DFT results

Y2Sc3Pd2 in C2/m / r²SCAN / field gradient Vzz (Y): -3.48 ×10²¹ V/m² / field gradient's asymmetry (Y): 0.89 / field gradient Vzz (Pd): -8.99 ×10²¹ V/m² / field gradient's asymmetry (Pd): 0.77 / quadrupole coupling size (Pd): 143 MHz / highest NQR line (Pd): 39.4 MHz
CuMnP2Se6 in C2 / HSE06 / calculated band gap: 0.13 eV